Computed values

According to r2SCAN+rVV10, a β-Ga₂O₃ film (C2/m phase, (100) orientation, free-standing, 6 cation layers) (indexed on a 12.2 × 3.0 × 5.8 Å cell, 2×1 cell, bare, doped with 2 N for O and 1 O vacancy per 35 Å² cell, dopants in the outermost cation layer) (remark: not checked against measurements) has a mean bond-vector change far from the dopant atoms of 0.00 Å.